Calculated properties

| crystal | case | functional | remark | kinetic barrier to reach the tetragonal polymorph [meV per formula unit] |
|---|---|---|---|---|
| polar orthorhombic (Pca21) Hf0.5Zr0.5O2 with Gd on 12.5% of the cation sites and compensating vacancies on 3.12% of the O sites | (001) thin film, in-plane biaxial strain 0%, one Hf14Zr14Gd4O62 quasirandom supercell, homogeneous ferroelectric switching with the path passing through the tetragonal polymorph | HSE06 on r2SCAN+rVV10 geometries | not checked against measurements; the tetragonal structure is distorted; the reversed state isn't stable | 26.7 |
| polar orthorhombic (Pca21) ZrO2 with Ga on 6.25% of the cation sites and compensating vacancies on 1.56% of the O sites | (111) thin film, in-plane biaxial strain +2%, one Zr30Ga2O63 quasirandom supercell, homogeneous ferroelectric switching with the path passing through the tetragonal polymorph | r2SCAN+rVV10 | not checked against measurements; the tetragonal structure is distorted; the reversed state isn't stable | 10.9 |
| polar orthorhombic (Pca21) Hf0.5Zr0.5O2 with Sr on 6.25% of the cation sites and compensating vacancies on 3.12% of the O sites | (001) thin film, in-plane biaxial strain +2%, one Hf15Zr15Sr2O62 quasirandom supercell, homogeneous ferroelectric switching with the path passing through the tetragonal polymorph | r2SCAN+rVV10 | not checked against measurements; the tetragonal structure is distorted; the reversed state isn't stable | 23.2 |